Calculated properties

Task: estimate the DFT (r2SCAN) result for the (301) surface of ZrWCo [Imma].
Answer: surface energy γ 2.63 J/m²

Q: What does DFT (r2SCAN) give for the (10-17) surface of Ca2Ti3N5 [R-3m]?
A: The surface energy γ is 1.19 J/m².